{"compound": "orthorhombic CaZnAl(100)", "space_group": "Imm2, orthorhombic", "system": "4.5 Å film", "method": "r²SCAN", "remark": "doubtful", "density of states within about 0.2 eV of the Fermi level [states/eV per atom]": 0.556}